Computed values

crystal; space group; case; theory; mean tensile surface stress averaged over in-plane directions [N/m]
AlN₄Ta₃; #221; (111)-oriented surface, terminated by a half-occupied layer of N, with AlTa₃ beneath; r²SCAN; 2.8